DFT results

Within r2SCAN on r2SCAN+rVV10 geometries, a C atom (bonded to H, 2 C and La; one of 15 alike) of intact adsorbed LaCp3 on hydroxyl-terminated α-Al2O3(0001) at a bridging OH coverage of 15.3 nm⁻² (surface concentration Γ = 0.73 nm⁻²) is found to have a Bader atomic charge q(C) in the electronic ground state of -0.20 e and a spread of initial-state C 1s binding-energy shifts over like sites (maximum minus minimum) of 0.15 eV.
Within r2SCAN on r2SCAN+rVV10 geometries, a C atom (bonded to 2 H and 2 F) of intact adsorbed CH2F2 on hydroxylated monoclinic HfO2(-111), with 2.3 terminal OH and 2.3 bridging OH per nm² (coverage 0.76 per nm²) is found to have a Bader atomic charge q(C) in the electronic ground state of 1.07 e.
A C atom (in C4H10Ga; bonded to 3 H and C; one of 2 alike) of reacted GaEt3 (split into C4H10Ga (on Ge) and C2H5 (on Ge)) on clean Ge(100)-p(2×2) surface with asymmetric dimers (surface concentration Γ = 0.78 nm⁻²) was studied in r2SCAN on r2SCAN+rVV10 geometries (remark: other products may be lower), where its Bader atomic charge q(C) in the electronic ground state equals 0.09 e, its C Bader charge (core-hole state, incl. hole charge) equals -1.08 e, its Bader electron gain ΔN of the adsorbate in response to core ionization (overestimates the transferred charge) equals 0.25 and its spread of initial-state C 1s binding-energy shifts over like sites (maximum minus minimum) equals 0.06 eV.
Within r2SCAN on r2SCAN+rVV10 geometries, a C atom (in C3H9O4Si; bonded to 3 H and O; one of 2 alike) of the adsorbed product of the step O-SiMe2(OMe)* + O3 → O-SiMe(OMe)(OOOMe)* (earlier: SiMe2(OMe)2 binds at O-H and loses OMe as MeOH) on α-cristobalite SiO2(101) with 4.9 single silanols per nm² (coverage 0.61 per nm²) (remark: the product may have lower forms) is found to have a Bader atomic charge q(C) in the electronic ground state of 0.40 e, a C Bader charge (core-hole state, incl. hole charge) of -0.61 e, a Bader electron gain ΔN of the adsorbate in response to core ionization (overestimates the transferred charge) of 0.05 and a spread of initial-state C 1s binding-energy shifts over like sites (maximum minus minimum) of 0.22 eV.
A C atom (in C4H13N2Si; bonded to 3 H and N; one of 4 alike) of the adsorbed product of the step Si-H* + SiH(NMe2)3 → Si-SiH(NMe2)2* + HNMe2 on Si0.5Ge0.5(100)-(2×1):H with one H per dimer atom (surface concentration Γ = 0.82 nm⁻²) was studied in r2SCAN on r2SCAN+rVV10 geometries (remark: one random arrangement of the alloy; the product may have lower forms), where its Bader atomic charge q(C) in the electronic ground state equals 0.41 e, its C Bader charge (core-hole state, incl. hole charge) equals -0.72 e and its Bader electron gain ΔN of the adsorbate in response to core ionization (overestimates the transferred charge) equals 0.42.
Within r2SCAN on r2SCAN+rVV10 geometries, a C atom (bonded to 3 H and N; C-N 1.47 Å; one of 3 alike) of intact adsorbed HfCp(NMe2)3 on Si(100)-(2×1), with one F on each dimer atom (coverage 0.85 per nm²) (remark: partly dissociated, with a bond stretched by over 18%; at best metastable, as a reacted form is lower) is found to have a Bader atomic charge q(C) in the electronic ground state of 0.33 e, a C Bader charge (core-hole state, incl. hole charge) of -0.81 e, a Bader electron gain ΔN of the adsorbate in response to core ionization (overestimates the transferred charge) of 0.16 and a spread of initial-state C 1s binding-energy shifts over like sites (maximum minus minimum) of 0.38 eV.
Within r²SCAN, the fluorine-titanium pair (F(C)–Ti(Si)) in 4H-SiC (4H structure, charge state +3, at the carbon site coordinated by 4 Si at 1.88 to 1.90 Å and the silicon site coordinated by 4 C at 1.88 to 1.89 Å) is found to have a C Bader charge (mean of 2 atoms, 2.5 Å from defect centre) of -2.44 e, a Bader effective charge of an individual Si atom at a distance of 2.5 Å from the defect center of 2.77 e, a Bader effective charge of an individual C atom at a distance of 2.6 Å from the defect center of -2.43 e, a Si Bader charge (mean of 2 atoms, 2.7 Å from defect centre) of 2.66 e, a Bader effective charge of an individual C atom at a distance of 3.0 Å from the defect center of -2.71 e and a C Bader charge (mean of 2 atoms, 3.1 Å from defect centre) of -2.73 e.
Within r2SCAN on r2SCAN+rVV10 geometries, a C atom (in C8H24N4Ta; bonded to 3 H and N; C-N 1.45 Å; one of 2 alike) of the adsorbed product of the step Ta(NMe2)5 → Ta(NMe2)4* + NMe2* on bare anatase TiO2(101) (coverage 0.86 per nm²) (remark: the product may have lower forms) is found to have a Bader atomic charge q(C) in the electronic ground state of 0.41 e, a C Bader charge (core-hole state, incl. hole charge) of -0.75 e, a Bader electron gain ΔN of the adsorbate in response to core ionization (overestimates the transferred charge) of 0.29 and a spread of initial-state C 1s binding-energy shifts over like sites (maximum minus minimum) of 0.07 eV.